First-principles data

At the optB86b-vdW level, a free-standing 2D crystal of SSeSn (parallel-stacked bilayer, S on top of S) (remark: doubtful) shows an E_vac − E_CBM of 5.25 eV.

At the PBE+D3(BJ) level, a free-standing 2D crystal of BiSbSeTe₂ (parallel-stacked bilayer, Te on top of Te) (remark: doubtful) shows an E_vac − E_CBM of 4.33 eV.

At the r2SCAN meta-GGA level, a free-standing 2D crystal of S₂W (parallel-stacked bilayer, S on top of S) shows an E_vac − E_CBM of 3.89 eV.

At the HSE03 level, a free-standing 2D crystal of Se₂SnZn (180°-twisted bilayer, Se-on-Se stacking) (remark: doubtful) shows an E_vac − E_CBM of 5.63 eV.

At the HSE06@PBE level, a free-standing 2D crystal of CdCl₂ (180°-twisted bilayer, Cl-on-Cl stacking) shows an E_vac − E_CBM of 3.76 eV.

At the PBE+D3(BJ) level, a free-standing 2D crystal of GaInS₂ (bilayer, 180° twist, S on top of In) (remark: doubtful) shows an E_vac − E_CBM of 4.94 eV.

According to DFT-LDA, a free-standing 2D crystal of Sb₂SeTe₂ (bilayer, 180° twist, Se on top of Te) (remark: doubtful) has an E_vac − E_CBM of 4.10 eV.

At the PBE+D4 level, a free-standing 2D crystal of Cl₂Mg (two monolayers in the same orientation, chlorine above magnesium) shows an E_vac − E_CBM of 2.27 eV.

At the HSEsol level, a free-standing 2D crystal of HfSe₂ (bilayer, 180° twist, Se above a hollow site) shows an E_vac − E_CBM of 5.52 eV.

According to DFT (PBE), a free-standing 2D crystal of Bi₂SeTe₂ (parallel-stacked bilayer, Te on top of Te) (remark: doubtful) has an E_vac − E_CBM of 5.14 eV.

According to r2SCAN meta-GGA, a free-standing 2D crystal of BiSbSnTe₄ (bilayer, 180° twist, Te above subsurface Te) (remark: doubtful) has an E_vac − E_CBM of 4.25 eV.

According to r2SCAN+D4, a sheet of InGaTe2 (remark: doubtful) has an E_vac − E_CBM of 3.77 eV.